ωB97M-V//ωB97X-D3(BJ) predicts that the gas-phase reaction MgCl(NiPr2)⁻ → MgCl + NiPr2⁻ (remark: not checked against measurements) has a dissociation energy at 0 K of 2.80 eV.
HSE06+D3(BJ) gives a W vacancy near the interface of h-BN on monolayer WSe2 (3.2 Å into the monolayer WSe2 from interface 2, at a site bonded to 6 Se) (remark: one site in one model; includes a wider rearrangement of the stack; the carrier is trapped on other atoms nearby; not converged with the cell's size; this method missed its lab check) an ε_vert(-1 → -2) − E_VBM(monolayer WSe2) of 1.33 eV, an E_relax after vertical transition (-1 → -2) of 0.11 eV, an ε_vert(-2 → -1) − E_VBM(monolayer WSe2) of 1.14 eV, an E_relax after vertical transition (-2 → -1) of 0.09 eV and a mass-weighted distortion ΔQ (-1/-2) of 2.9 amu^½ Å.